Crystal, Space group, Case, Method, Remark, Specific surface energy [J/m²]
CrB2, P63/mmc, "(10-13) surface, no spin", r2SCAN, -, 3.3
Rb2PtSe2, No. 71, (110)-oriented surface, r²SCAN+rVV10, -, 0.4
ScHf4Tc3O, No. 123, (001)-oriented surface, r2SCAN, -, 1.3
La4Al4Ge6Si12O13, No. 71, (101)-oriented surface, r2SCAN, may be polar, 1.6
In4Bi3, P21/m, (113) surface, r²SCAN+rVV10, -, 0.5
Sr2Fe2O5, No. 55, (100)-oriented surface, r2SCAN, -, 1.1
AgZn3, No. 115, (103)-oriented surface, r2SCAN, -, 0.9
MoB2O6, No. 5, (100)-oriented surface, r2SCAN, -, 1.1
TlHg3Cd3SnSb3Se12, No. 146, (11-20)-oriented surface, r²SCAN+rVV10, may be polar, 0.5
Li14Mg4Cd2ZnSi7Te28, No. 8, (001)-oriented surface, r2SCAN, -, 0.2
ordered Ga0.5Al0.5F3, No. 12, (110)-oriented surface, r2SCAN, -, 0.8
SnBrF, P21/c, (100) surface, r2SCAN, -, 0.1
Ti2MoC2N, No. 194, (10-12)-oriented surface, r2SCAN, -, 2.3
CoRu2B, No. 62, (101)-oriented surface, r2SCAN, -, 2.6
fluorite-type PtSn2, -, (331)-oriented surface, r2SCAN, -, 0.7
TiNb3Te3I5, No. 8, (010)-oriented surface, r²SCAN+rVV10, -, 0.5
CdGa2SnP4, No. 111, (110)-oriented surface, r2SCAN, -, 0.8
ordered Ga0.5Al0.5N, No. 156, (11-20)-oriented surface, r2SCAN, -, 2.2
HfSnGeS4, No. 62, (101)-oriented surface, r²SCAN+rVV10, -, 0.3
Ga2AlAs3, P3m1, (01-14) surface, r2SCAN, -, 0.8
TaWSi4, No. 129, (112)-oriented surface, r2SCAN, -, 2.5
CaScO2, Fd-3m, (311) surface, r2SCAN, -, 1.0
LaIrSb3, No. 57, (011)-oriented surface, r2SCAN, -, 0.9
potassium fluoride, No. 194, (10-12)-oriented surface, r2SCAN, -, 0.4